Calculated properties

transition-state theory on rev-vdW-DF2//r2SCAN+rVV10 run on (101)-oriented alpha-cristobalite SiO2 with a silanol number of 4.9 OH/nm2 (all single silanols), reaction O-Zr(C5H5)(NMe2)2* + H2 → O-ZrH(C5H5)(NMe2)* + HNMe2 (co-reactant's ligand exchange; following O-H* + ZrCp(NMe2)3 → O-Zr(C5H5)(NMe2)2* + HNMe2; the grafted Zr is bonded to one O of the surface), cell area 1.63 nm² (remark: r2SCAN+rVV10 missed its lab check on barriers) finished: log10 of the rate of crossing the barrier in s⁻¹ (from the gas at 1 Torr, per free site, 100 °C) = -8.8, log10 of the rate of crossing the barrier in s⁻¹ (from the gas at 1 Torr, per free site, 200 °C) = -6.0, log10 of the rate of crossing the barrier in s⁻¹ (from the gas at 1 Torr, per free site, 300 °C) = -4.2, log10 of the rate of crossing the barrier in s⁻¹ (from the gas at 1 Torr, per free site, 400 °C) = -2.9
transition-state theory on r2SCAN+rVV10 run on hydrogen-passivated (2×1) reconstruction of the silicon (001) surface, outside the reaction site, reaction GeH3CH3(g) → GeH2CH3* + H* (dissociative adsorption) at neighbouring atoms of two dimers in one row (bare Si and bare Si), 2.36 nm² supercell (remark: this method missed its lab check on barriers) finished: log10 of the rate of crossing the barrier in s⁻¹ (from the gas at 1 Torr, per free site, 400 °C) = 3.5, log10 of the rate of crossing the barrier in s⁻¹ (from the gas at 1 Torr, per free site, 600 °C) = 3.2, log10 of the rate of crossing the barrier in s⁻¹ (from the gas at 1 Torr, per free site, 800 °C) = 3.0, log10 of the rate of crossing the barrier in s⁻¹ (from the gas at 1 Torr, per free site, 1000 °C) = 2.9, log10 of the rate constant of crossing the barrier in s⁻¹ (from the adsorbed state, 400 °C) = 11.5, log10 of the rate constant of crossing the barrier in s⁻¹ (from the adsorbed state, 600 °C) = 11.6
transition-state theory on RPBE//r2SCAN+rVV10 run on otherwise Cl-covered Ge(001)-2×1, reaction C2H2(g) → C2H2* (addition to dangling bonds; one C atom bonds to each site) at the two atoms of one dimer (bare Ge and bare Ge), 2.56 nm² cell (remark: r2SCAN+rVV10 missed its lab check on barriers) finished: log10 of the rate of crossing the barrier in s⁻¹ (from the gas at 1 Torr, per free site, 400 °C) = 2.4, log10 of the rate of crossing the barrier in s⁻¹ (from the gas at 1 Torr, per free site, 500 °C) = 2.4, log10 of the rate constant of crossing the barrier in s⁻¹ (from the adsorbed state, 300 °C) = 10.5, log10 of the rate constant of crossing the barrier in s⁻¹ (from the adsorbed state, 400 °C) = 10.8